DFT results

Compound; Symmetry; System; Method; Remark; Result
the reaction Ir(acac)(CO)2* → Ir(CH3C(O)CHC(CH2)O)(CO)2* + H* on Ir(100); -; acac: acetylacetonate; RPBE//rev-vdW-DF2; it probably has a faster way to split; "activation energy from the adsorbed reactant 0.73 eV; apparent activation energy relative to the gas-phase reactant -0.31 eV"
aluminum nitride; P63mc, hexagonal; (0001) face, stepped wurtzite slab, thickness 19.9 Å, in-plane cell 6.21 × 6.21 Å with 60° between the cell vectors, top Al atom on one of its faces; r²SCAN; may depend on the slab's thickness; "Bader charge 2.17 e; nearest Al–N separation 1.862 Å"
Si–Si scission by aqueous N(CH3)4⁺/OH⁻ in SiHF2-SiH3 (Si cluster model); -; 3 extra explicit H2O, [preassociated etchant] = 1 M, associative alternative to the lowest-energy path found; PBE0-D3(BJ)/SMD//B3LYP-D4; "this method missed its lab check; rough, as a constrained structure stands in for a saddle"; largest free energy barrier at 25 °C measured from the reactants or any preceding minimum 51.7 kJ/mol
interfacial Si dangling bond (O₂Si back-bonds) at the Si(001)/SiO2 interface, structural model 2; -; 0.9 Å into the amorphous SiO2 from interface 1, total charge 0, reaction: Si-F → bare Si + F in a nearby bond; r²SCAN; "one path at one site in one model; the end is hardly a minimum; not checked against measurements"; reaction energy (negative = exothermic) 3.11 eV
parallel (P) GaSe-type AlSe on SnS2, stacked AbC AbbA from bottom to top; -; bottom-up stacking notation, uppercase anions, strained into a commensurate 1×1 cell; optB86b-vdW; not checked against measurements; "valence band maximum with respect to the top-surface vacuum level -5.972 eV; E_C − E_vac,top -5.301 eV"
α-quartz germanium dioxide; P3121, trigonal; complex formed by a fluorine atom occupying an oxygen lattice site and a fluorine atom occupying an oxygen lattice site, charge -1, spin 1/2, about C1 symmetry, nucleus: O with 2 Ge at 1.72 to 1.81 Å, 3.96 Å from the atom with the most spin; r2SCAN on HSE06 geometries; "this charge is never the stable one; in a test radical the isotropic part was over 25% off the all-electron value"; "Fermi contact hyperfine coupling a_iso of ¹⁷O -99.4 MHz; axial component of the ¹⁷O hyperfine tensor, (A∥ − A_iso)/2 -8.78 MHz"
6-layer WSe2 (AbA/CaC/BcB/CaC/AbA/BcB stacking); -; atomic planes listed from the bottom, A/B/C for anions and a/b/c for cations; HSE06-D3(BJ) on r2SCAN+rVV10 geometries; not checked against measurements; "potential step ΔV (upper minus lower vacuum) -46.6 mV; out-of-plane polarization P_2D (positive upward) -0.413 pC/m"
In-Ga-Zn oxide (amorphous, 2:1:3 metal atomic ratio); -; "Zn atom (bonded to 3 O; 3.27 Å from the defect) at interstitial H (charge +1; as a hydroxyl; nearest metals Ga at 2.4 Å, Zn at 2.6 Å, Zn at 2.7 Å, In at 2.7 Å and Ga at 3.0 Å)"; r²SCAN; "such values missed their lab check; a learned potential made the glass; the sign means little, as η is near 1"; "C_Q(⁶⁷Zn) 47.0 MHz; quadrupole asymmetry parameter η 0.92"
monoclinic zirconia; P21/c, monoclinic; complex formed by a niobium atom occupying a zirconium lattice site and a native oxygen interstitial, charge 0, spin 1/2, about C1 symmetry, nucleus: Zr with 8 O at 2.07 to 2.36 Å, 2.12 Å from the atom with the most spin; HSE06; "this charge is never the stable one; the isotropic part is numerically unsure by about 3 MHz; the isotropic part lacks core polarization"; "⁹¹Zr hyperfine interaction tensor eigenvalue closest to zero 16.5 MHz; ⁹¹Zr hyperfine interaction tensor eigenvalue of second-largest magnitude 17.0 MHz; zirconium-91 principal hyperfine coupling (largest in magnitude) 17.9 MHz"
HfAl3; I4/mmm, tetragonal; freestanding 0.23-nm-thick (112)-oriented thin film, Al3Ti-type (D0₂₂), 1 atomic layer; RPBE on rescaled r2SCAN geometries; "the relaxation wasn't fully converged; functionals differ widely on its moments"; maximum magnetic moment per atomic site 0.00 μB
diamond-cubic germanium; -; iron interstitial defect, at the measured lattice, charge +1, spin 3/2, about C3v symmetry, nucleus: Fe with 10 Ge at 2.52 to 2.92 Å, part of the defect and with the most spin; HSE06; -; "atomic spin population (Voronoi partitioning) 2.870 electrons; integrated s spin density inside the atomic PAW sphere 0.019 electrons; PAW-sphere p spin population of the atom 0.016 electrons; integrated d spin density inside the atomic PAW sphere 2.769 electrons"
reaction Al(CH3CH(CH2)CH3)* → Al* + CH3CH(CH2)CH3* on Al/Cu-terminated θ-CuAl2(101); -; -; rev-vdW-DF2; -; "d_TS(Al-C), breaking bond 2.37 Å; rigid-slab imaginary frequency at the first-order saddle point, given as a positive number 58 cm-1; transition-state net Bader charge of the adsorbate -0.31 e; ΔZPE‡ (forward) -0.04 eV"
hydroxylated (001) face of monoclinic-phase HfO2 with bridge-bonded OH at an areal density of 7.6 nm⁻²; -; band of the O-H stretch of hydrogen-bonded OH bonded to two Hf (4 modes per cell), supercell cross-section 1.1 nm²; r2SCAN+rVV10; such values missed their lab check in r2SCAN+rVV10; "position of the band's lowest-lying mode in the harmonic approximation 3440 cm-1; harmonic wavenumber of the highest mode in the band 3445 cm-1"
C_i near the a-Al2O3/a-InGaZn4O7 interface; -; 1.3 Å into the amorphous Al2O3 from interface 2, bonded to 2 O + 1 Zn at charge +2, bonded to 1 Al + 1 In + 2 O at charge 0, Fermi level at the VBM of amorphous InGaZn4O7, against graphite; HISS; "one site in one model; not converged with the cell's size; its depth differs with its charge; not checked against measurements"; E_form(q = +2) -2.60 eV
MgO; Fm-3m; Ga on Mg's site next to Na on Mg's site, in its lowest form at each charge; HSE06; "the pair may not be bound; not checked against measurements"; "transition level ε(2-/0) measured from the VBM 6.06 eV; pressure coefficient of the energy separation from the VBM up to the (0/-2) level 57 meV/GPa; pressure coefficient of E_C − ε(0/-2) 7 meV/GPa"
decomposition of surface-bound RuOF4 to surface-bound RuOF3 and F on Ru(0001) with 7.9 coadsorbed NH per nm²; -; cell cross-section 1.02 nm^2; harmonic transition-state theory on optB88-vdW//rev-vdW-DF2; "the same calculation in rev-vdW-DF2 missed its lab check on clean surfaces' barriers; the barrier may be too high, as the path starts above the reactants' lowest state; the layer rearranges into a higher form than its reference, and a lower one may exist; may be too fast, as any rise to the separated fragments isn't counted"; base-10 logarithm of the reaction probability per incident gas molecule at 300 °C, if not blocked by the layer 0.0
the reaction CoCp(CO)2* → Co(CO)2* + (Cp)* on Si-terminated CoSi2(111) precovered with 2.0 (Cp) per nm²; -; 1.49 nm² cell; rev-vdW-DF2; "the layer rearranges into a higher form than its reference, and a lower one may exist; the search may have missed a lower arrangement of the layer; DFT didn't follow the whole path"; "d_TS(Co-C), breaking bond 2.08 Å; rigid-slab imaginary frequency at the first-order saddle point, given as a positive number 97 cm-1; transition-state net Bader charge of the adsorbate -0.75 e; ΔZPE‡ (forward) -0.08 eV"
In-Ga-Zn oxide (amorphous, 10:1:1 metal atomic ratio); -; "O atom (bonded to 4 In; 2.99 Å from the defect) at interstitial H (charge -1; as a hydroxyl; nearest metals In at 2.6 Å, In at 2.6 Å, In at 2.8 Å, In at 2.9 Å and Zn at 2.9 Å)"; r²SCAN; "not checked against measurements; a learned potential made the glass; metals trap two of the electrons, and in HSE06 such forms are almost never as stable as charge +1; includes a lasting rearrangement of the glass; without the cell's charged background, about 0.2 eV higher per unit of positive charge; with the core hole its sign may differ"; "initial-state ΔBE(O 1s) vs. the O mean in the defect-free film 0.08 eV; O 1s binding energy shift in the initial-state approximation, relative to the same atom without the defect 0.04 eV"
In-Ga-Zn oxide (amorphous, 1:1:2 metal atomic ratio); -; "O atom (bonded to 4 Zn; 2.58 Å from the defect) at an O vacancy holding one H (charge -1; as H on metal; the missing O was bonded to 1 In and 3 Zn; nearest metals Zn at 1.7 Å, In at 1.8 Å, Zn at 2.2 Å, Zn at 2.5 Å and Zn at 3.5 Å)"; r²SCAN; "not checked against measurements; a learned potential made the glass; it may ionize in a larger cell; metals trap two of the electrons, and in HSE06 such forms are almost never as stable as charge +1; without the cell's charged background, about 0.2 eV higher per unit of positive charge; with the core hole its sign may differ"; "initial-state ΔBE(O 1s) vs. the O mean in the defect-free film 0.19 eV; O 1s binding energy shift in the initial-state approximation, relative to the same atom without the defect 0.20 eV"
ScN; Fm-3m; in shear on (001) along [110], other stresses relaxed; r²SCAN; "this method missed its lab check; in r2SCAN an instability sets in before the peak"; "τ_ideal (true shear stress, first peak) 29.9 GPa; normalized ideal shear strength τ_max/G 0.166"
wurtzite ZnO; P63mc; Na on Zn's site next to a vacancy of O, net spin 1 μB at charge 0 and 0 μB at charge -1; HISS + one-dimensional multiphonon theory with HSE06 coupling; "one charge is never the lowest (negative U); other routes probably dominate; such values missed their lab check badly, and real capture can be far faster"; direct multiphonon hole capture cross-section at 300 K, charge state -1 5.2e-20 cm²
clean Al(111); -; ordered monolayer of the sulfonic acid C10H5F17O3S (R-SO3H → RSO3* + ½ H2, R = 1H,1H,2H,2H-perfluorodecyl), Γ = 2.42 molecules nm⁻², 1/cell; r2SCAN+rVV10 on rev-vdW-DF2 geometries; not checked against measurements; work function of the bare surface 4.18 eV
(110) surface of tungsten with a 2×1 superstructure of oxygen in threefold hollows at half-monolayer coverage; -; "Hf atom (in C6H18HfN3; bonded to 3 N, and to 2 O of the surface) of the adsorbed product of the step Hf(NMe2)4 → Hf(NMe2)3* + NMe2*, at a coverage of 0.88/nm²"; r2SCAN+rVV10; the product may have lower forms; "smallest bonded Hf–N distance 2.04 Å; d_max(Hf–N) 2.17 Å; length of the shortest bond from hafnium to surface oxygen 2.07 Å; longest Hf–O bond length to the surface 2.22 Å; height relative to the topmost heavy atom of the surface before adsorption 1.7 Å"
wurtzite gallium nitride; -; complex formed by an arsenic atom occupying a nitrogen lattice site and a phosphorus atom occupying a nitrogen lattice site, charge +1, C1 symmetry, local vibrational mode: the highest of 3, in a phonon gap; PBEsol at r2SCAN's lattice; its lab check passed, but had no case like this; harmonic wavenumber ν̃ 464 cm-1